DFT results

formula; symmetry; case; method; defect's formation energy in mid-gap, under the growth that favours it [eV]
CuMg₂AlTe₄; I-4, tetragonal; substitutional Ni impurity at the Cu site; the study of a defect (r²SCAN+rVV10, against HSE06's band edges); 0.87
GeS₂; Ibam, orthorhombic; substitutional P impurity at the S site; the study of a defect (r²SCAN+rVV10, against HSE06's band edges); 1.40